Computed values

[HSE06] aluminum niobate (space group P2/c): computed Eg^dir = 4.905 eV
[PBEsol] ordered Na0.5Rb0.5Te0.5Se0.5 (space group P3m1) (remark: without LO-TO splitting): highest phonon wavenumber at q = 0 (without LO–TO splitting) = 143 1/cm
[PBEsol] Al2Si2S3O3 (space group P1): directional harmonic mean hole mass ⟨1/mh*⟩⁻¹ = 1.164 m_e, Hill shear modulus = 54.96 GPa, Young's modulus (Voigt–Reuss–Hill average) = 139.4 GPa, maximum phonon frequency at Γ (simulation cell) = 850.0 1/cm, Poisson's ratio from the Hill-averaged bulk and shear moduli = 0.268, polycrystalline longitudinal elastic wave velocity vl = 7.671 km/s
[PET-MAD-S 1.6+D3(BJ) (machine-learned potential)] ordered Sb2S1.5Se0.5Te (space group R3m), +3.6% shear strain between [11-20] and [1-100]: lowest q = 0 optical phonon frequency ν_opt (minus sign if imaginary) = 17.29 1/cm